Sc4ZnS2 in Cmcm | HLE17 | density of electronic states g(E) within roughly 0.4 eV on either side of the Fermi level 0.814 states/eV per atom
Y<sub>2</sub>ZnAl in Fm-3m, Mg atom occupying a Zn lattice site, 1 in every 8 substituted | DFT-PBEsol | density of electronic states g(E) within roughly 0.4 eV on either side of the Fermi level 0.652 states/eV per atom
Ba3Cu3Si2 in R-3m, neutral H interstitial, 32-atom cell | DFT-r2SCAN | density of electronic states g(E) within roughly 0.4 eV on either side of the Fermi level 0.365 states/eV per atom
V5FeC2 in Pmn21 | DFT-HSE06 | density of electronic states g(E) within roughly 0.4 eV on either side of the Fermi level 0.569 states/eV per atom | ΔE<sub>mix</sub> vs. Pnma V<sub>3</sub>C and Pnma Fe<sub>3</sub>C 155.7 meV per atom
Ba2TaRuO6 in Fm-3m, In substituting for Ta, 1 in 4 | DFT-r2SCAN | density of electronic states g(E) within roughly 0.4 eV on either side of the Fermi level 0.240 states/eV per atom | spin polarisation near the Fermi level -92.87 % | net μ<sub>spin</sub> per cell 6 μB | maximum local spin moment 1.046 μB
W3P in I-42m, Se substituting for P, 25% Se | DFT-PBEsol | density of electronic states g(E) within roughly 0.4 eV on either side of the Fermi level 0.632 states/eV per atom
Ba<sub>2</sub>SrPd in Immm, Cd atom occupying a Pd lattice site, 20% Cd-doped | DFT-r2SCAN | density of electronic states g(E) within roughly 0.4 eV on either side of the Fermi level 0.915 states/eV per atom
MgAgBi in P4/nmm, Ge atom occupying a Bi lattice site, 1 in every 8 substituted | DFT-HSE06 | density of electronic states g(E) within roughly 0.4 eV on either side of the Fermi level 0.183 states/eV per atom
BaPd<sub>2</sub>GeAs in I4/mmm, neutral Ge antisite on the As site, 30-atom simulation cell | r2SCAN-L | density of electronic states g(E) within roughly 0.4 eV on either side of the Fermi level 0.465 states/eV per atom
Sc<sub>6</sub>AsP<sub>2</sub>Sb<sub>3</sub> in C2/m, neutral Sb vacancy defect (site 1 of 2), 36-atom simulation cell | r2SCAN+D3(BJ) | density of electronic states g(E) within roughly 0.4 eV on either side of the Fermi level 0.304 states/eV per atom
Sc<sub>3</sub>Zr in P-6m2, Hf atom occupying a Zr lattice site, 1 in every 9 substituted | vdW-DF-cx | density of electronic states g(E) within roughly 0.4 eV on either side of the Fermi level 1.621 states/eV per atom
Mo3Ga2B2 in Immm | optPBE-vdW | density of electronic states g(E) within roughly 0.4 eV on either side of the Fermi level 0.697 states/eV per atom